First-principles data

MgCdZn2O4 (P3m1) (+2% biaxial strain in the (11-20) plane, other dimensions held) was studied in PBE, where its electron effective mass equals 0.17 electron masses.

Within PBEsol, Ge5SnN8 (Pm) (+1% biaxial strain in the (100) plane, other dimensions held) is found to have an electron effective mass of 0.18 electron masses.